Computed values

r2SCAN gives a carbon–magnesium defect pair (CSi–MgSi) in beta-Si3N4 (P6_3/m) (charge 0) (remark: such values missed their lab check) a defect-induced change in the 1s binding energy of one nitrogen atom 0.8 Å from the center of the defect (initial-state model, relative to the perfect crystal) of -0.10 eV, a defect-induced change in the 1s binding energy of one nitrogen atom 2.0 Å from the center of the defect (initial-state model, relative to the perfect crystal) of 1.24 eV, a defect-induced change in the 1s binding energy of one nitrogen atom 2.4 Å from the center of the defect (initial-state model, relative to the perfect crystal) of -1.66 eV, a defect-induced change in the 2p binding energy of one silicon atom 2.5 Å from the center of the defect (initial-state model, relative to the perfect crystal) of -0.02 eV, a defect-induced change in the 1s binding energy of one nitrogen atom 2.5 Å from the center of the defect (initial-state model, relative to the perfect crystal) of 1.50 eV and a defect-induced change in the 2p binding energy of one silicon atom 2.6 Å from the center of the defect (initial-state model, relative to the perfect crystal) of -0.28 eV.
r2SCAN predicts that a germanium–hydrogen defect pair (Ge_Ga–H_i) in α-GaN (charge 0) (remark: such values missed their lab check) has a defect-induced change in the 1s binding energy of one nitrogen atom 1.9 Å from the center of the defect (initial-state model, relative to the perfect crystal) of 0.27 eV, a N 1s core-electron binding energy shift ΔCEBE referenced to defect-free bulk (initial-state model, mean of 2 atoms at a distance of 2.0 Å from the defect centre) of 0.11 eV, a defect-induced change in the 1s binding energy of one nitrogen atom 2.8 Å from the center of the defect (initial-state model, relative to the perfect crystal) of 0.34 eV, a nitrogen 1s initial-state core-level shift (CLS) in binding energy with respect to the pristine crystal, for the one atom with the lower value among 2 inequivalent types 2.9 Å from the center of the defect of -0.21 eV and an initial-state N 1s core-level binding energy shift relative to the pristine crystal, averaged over 2 atoms at 2.9 Å from the defect center (higher value of 2 inequivalent site types at that distance) of -0.07 eV.
r2SCAN predicts that a missing nitrogen atom (VN) in c-BN (charge -1) (remark: such values missed their lab check) has a N 1s core-electron binding energy shift ΔCEBE referenced to defect-free bulk (initial-state model, mean of 4 atoms at a distance of 2.5 Å from the defect centre) of -0.74 eV and a N 1s core-electron binding energy shift ΔCEBE referenced to defect-free bulk (initial-state model, mean of 8 atoms at a distance of 2.6 Å from the defect centre) of -0.78 eV.
r2SCAN predicts that tin substituting for aluminum (SnAl) in w-AlN (charge -1) (remark: such values missed their lab check) has a N 1s core-electron binding energy shift ΔCEBE referenced to defect-free bulk (initial-state model, mean of 3 atoms at a distance of 2.2 Å from the defect centre) of -0.54 eV, a defect-induced change in the 1s binding energy of one nitrogen atom 2.7 Å from the center of the defect (initial-state model, relative to the perfect crystal) of -1.77 eV, a defect-induced change in the 1s binding energy of one nitrogen atom 3.2 Å from the center of the defect (initial-state model, relative to the perfect crystal) of -0.25 eV and a N 1s core-electron binding energy shift ΔCEBE referenced to defect-free bulk (initial-state model, mean of 3 atoms at a distance of 4.8 Å from the defect centre) of -0.92 eV.
r2SCAN predicts that a boron–phosphorus defect pair (BSi–PSi) in sinoite (Si2N2O) (charge 0) (remark: such values missed their lab check) has a defect-induced change in the 1s binding energy of one nitrogen atom 3.2 Å from the center of the defect (initial-state model, relative to the perfect crystal) of 0.59 eV, a Si 2p core-electron binding energy shift ΔCEBE referenced to defect-free bulk (initial-state model, mean of 2 atoms at a distance of 3.4 Å from the defect centre) of 0.18 eV, a silicon 2p initial-state core-level shift (CLS) in binding energy with respect to the pristine crystal, for the one atom with the lower value among 2 inequivalent types 3.7 Å from the center of the defect of -0.19 eV, an initial-state ΔEB(Si 2p) w.r.t. perfect crystal (one atom at r = 3.7 Å from defect center, higher-valued of 2 site types at this r) of -0.13 eV, a silicon 2p initial-state core-level shift (CLS) in binding energy with respect to the pristine crystal, for the one atom with the lower value among 2 inequivalent types 3.8 Å from the center of the defect of -0.20 eV and an initial-state ΔEB(Si 2p) w.r.t. perfect crystal (one atom at r = 3.8 Å from defect center, higher-valued of 2 site types at this r) of -0.10 eV.